{"compound": "Si", "space_group": "Fd-3m, cubic", "system": "(111) cleavage through a layer of substitutional In on Si sites, Γ_In = 1.95 nm⁻² (1 per 4 primitive 2D cells), cell charge q = 0, cleaved between atomic planes spaced by 2.36 Å", "method": "r²SCAN", "remark": "not checked against measurements", "change in the rigid work of separation per In atom (from the pure crystal's) [eV]": -0.56, "peak traction (in rigid separation) [GPa]": 20.8, "relative change in the peak traction (from the pure crystal's) [%]": -6.5}
{"compound": "AlN", "space_group": "P63mc, hexagonal", "system": "(10-10) cleavage through a layer of substitutional In on Al sites, WZ phase, In coverage of the plane 1.62 nm⁻² = 1 per 4 primitive surface cells, cell charge q = 0, interlayer distance at the cut 1.79 Å, both surfaces Al–N terminated", "method": "PBEsol on rescaled r²SCAN geometries", "remark": "not checked against measurements", "change in the rigid work of separation per In atom (from the pure crystal's) [eV]": -0.84, "peak traction (in rigid separation, estimated at r2SCAN's peak opening) [GPa]": 40.9, "relative change in the peak traction (from the pure crystal's, estimated at r2SCAN's peak opening) [%]": -2.8}
{"compound": "Co", "space_group": "P63/mmc, hexagonal", "system": "(0001) cleavage through a layer of substitutional In on Co sites, Γ_In = 4.78 nm⁻² (1 per 4 primitive 2D cells), cell charge q = 0, cleaved between atomic planes spaced by 1.98 Å", "method": "RPBE on rescaled PBEsol geometries", "remark": "not checked against measurements", "change in the rigid work of separation per In atom (from the pure crystal's) [eV]": -1.21, "peak traction (in rigid separation, estimated at PBEsol's peak opening) [GPa]": 23.1, "relative change in the peak traction (from the pure crystal's, estimated at PBEsol's peak opening) [%]": -20.2}